CuMnO3 (Cm, No. 8) was studied in r2SCAN meta-GGA, where its density equals 6.01 g/cm³, its energy above competing phases equals 80 meV/atom and its cohesive energy equals 4.56 eV/atom.